| compound | theory | remark | result |
|---|---|---|---|
| single Re adatom on a free-standing pristine 1H-MoS₂ monolayer | r2SCAN+rVV10 | this method missed its lab check; a lower state that displaces an atom of the sheet isn't counted | relative energy of the deepest site (zero: Re atom in its bulk) 5.27 eV |
| single Re adatom on a free-standing pristine 1H-WSe₂ monolayer | r2SCAN+rVV10 | this method missed its lab check | E_f of the penetration transition state (μ_Re = bulk Re) 7.19 eV |
| Re single atom on pristine 1T-phase PtSe₂ monolayer, free-standing | r2SCAN+rVV10 | this method missed its lab check; may not be converged | E_f of the penetration transition state (μ_Re = bulk Re) 4.65 eV |